| compound | space group | system | theory | remark | result |
|---|---|---|---|---|---|
| BaScAgSe₃ | Cmcm, #63 | - | PET-OMAD-S (machine-learned potential) | - | formation energy -1.44 eV per atom |
| LiNi₂Au₉ | P3̄m1, #164 | - | HISS | - | volume 15.9 Å³ per atom |
| In₃NPAs | P3m1, #156 | 2 GPa | SCAN | - | calculated band gap 0.00 eV |
| Ga₄Al₂BSb₇ | R3m, #160 | - | r2SCAN | - | volume 27.5 Å³ per atom |
| Cd₄SbAsI₂ | I4̄, #82 | - | PET-MAD-S 1.6 (machine-learned potential) | - | formation energy -0.41 eV per atom |
| Ti₂PtSi₂ | Immm, #71 | - | PET-OMat-S (machine-learned potential) | - | formation energy -0.84 eV per atom |
| BaCaH₂N₂ | I4₁md, #109 | - | r2SCAN | - | formation energy -0.75 eV per atom |
| CuAgZnGeS4 | I-4 | - | rSCAN | - | hole mass (harmonic mean over directions) 0.371 m_e |
| Ga₆AlP₃As₄ | R3m, #160 | - | PET-OMAD-S (machine-learned potential) | without LO-TO splitting | highest zone-center phonon 371 cm⁻¹ |
| Bi3SbS4F4 | Pm | - | rVV10 | - | formation energy -1.39 eV per atom |
| Ga₂AlBSb₄ | P4̄2m, #111 | - | SCAN+rVV10 | - | volume 25.8 Å³ per atom |
| α-GeSe | Pnma | +1% uniaxial strain along [010] | LDA | - | lowest optical phonon at the zone centre (negative if imaginary) 29.22 cm⁻¹ |